formula & case & theory & a-axis lattice constant [Å] & c [Å] & calculated density [g/cc] & mean distance to the closest neighbouring atom [Å] & shortest O–neighbor distance in the first coordination shell [Å] & d_max from O to its first coordination shell [Å] & measured \\
\hline
paraelectric lithium tantalate & -0.75% uniaxial strain along [1-100] & DFT-PBEsol & 5.156 & 13.70 & 7.421 & 1.961 & 1.955 & 1.982 & unstrained LiTaO3 (3m, R3c): density = 7.45 g/cm³ (single crystal); unstrained LiTaO3 (trigonal, R-3c): a = 5.22, c = 13.763 Å \\